Calculated properties

Formula & Functional & Remark & Distance to the nearest Ti atom (at the easiest hop's saddle) [Å] & Height above the clean surface's outermost atom (at the easiest hop's saddle) [Å] & Bader charge (at the easiest hop's saddle) [e] & Magnitude of its Hirshfeld spin moment (at the easiest hop's saddle) [μB] \\
\hline
single W adatom on Ti(1 ML, pseudomorphic)/Ta(110) & DFT-PBEsol & the program warned about an electronic state; the added element's arrangement is assumed & 2.33 & 1.70 & -1.00 & 0.46 \\